Calculations on monoclinic RuLiO₃ (C2/m) with vdW-DF2 yield an average DOS within approximately ±0.4 eV of the Fermi level of 0.482 states/eV per atom.
With vdW-DF2, we obtain for tetragonal ordered Hf₀.₅Ti₀.₅In₀.₅Al₀.₅ (I4/mmm) a bulk modulus B of 90 GPa.
Calculations on hexagonal CoTiSi (P-62m) with r2SCAN+rVV10 yield an average DOS within approximately ±0.4 eV of the Fermi level of 0.623 states/eV per atom.
Calculations on the (001) monoclinic InCu₅Au₆ surface (P2/m) (slab thickness = 13.3 Å) with DFT-PBEsol yield an average DOS within approximately ±0.2 eV of the Fermi level of 0.294 states/eV per atom.